Simulation summary

1. wurtzite AlP (space group P63mc): r²SCAN elastic modulus c11 164 GPa, elastic modulus c12 61.3 GPa, elastic modulus c13 43.9 GPa, elastic modulus c33 186 GPa, elastic modulus c44 41.1 GPa
2. C15H14O2 (space group No. 2): r2SCAN+rVV10 shear modulus 5.6 GPa, Young modulus 14.6 GPa, lateral contraction ratio ν 0.29, ρ 1.37 g/cc, hydrostatic bulk modulus 11.4 GPa, A_U 1.8
3. Cr2FeGeN (space group Pmm2): r²SCAN average volume per atom 12.2 Å3/atom
4. C2H8B2F6LiNO (space group Cmcm): r2SCAN+rVV10 principal EFG component V_zz at the Li site -0.122 ×10²¹ V/m², η of the EFG at Li 0.50, Li quadrupolar coupling magnitude 0.118 MHz, highest ν_NQR(Li) 0.062 MHz, principal EFG component V_zz at the B site -0.43 ×10²¹ V/m², η of the EFG at B 0.15